DFT results

With r2SCAN+SOC, we obtain for Au substituting for Rh in VRh3 (space group Pm-3m) (1 in 24) a N(E) within ~0.4 eV of EF of 0.722 states/eV per atom.

Calculations on the (001) surface of VW2Si6 (space group C222) (6.4 Å film) with HISS yield a N(E) within ~0.2 eV of EF of 0.286 states/eV per atom.